First-principles data

crystal & case & functional & remark & interatomic distance between bonded C and H atoms [angstrom] & interatomic distance between bonded C and Si atoms [angstrom] & Δz above the uppermost heavy atom of the adsorbate-free surface [angstrom] \\
\hline
α-cristobalite SiO2(101) slab with single (Q3) silanols at a coverage of 4.9 nm⁻² & C atom (in C3H9Si; bonded to 3 H and Si; one of 3 alike) of the adsorbed product of the step O-H* + SiMe3Cl → O-SiMe3* + HCl, adsorption density 0.61 nm⁻² & r2SCAN+rVV10 & the product may have lower forms & 1.09 & 1.86 & 1.6 \\